{"formula": "aqueous conversion of [Ce(C4H4O6)(H2O)6]²⁺ (square antiprismatic, singlet, ligand bound by 1 alcohol O and 1 carboxyl O, protonated at alcohol O and carboxyl O) to [Ce(C4H4O6)(H2O)7]²⁺ (tricapped trigonal prismatic, singlet, ligand bound by 1 alcohol O and 1 carboxyl O, protonated at alcohol O and carboxyl O)", "case": "balanced by liquid water; ligand, in any protonation state: L-tartrate", "xc": "ωB97M-V/SMD//B3LYP-D4 with no outer waters", "remark": "not checked against measurements", "ΔG⦵ at 25 °C [kJ mol⁻¹]": 9.4}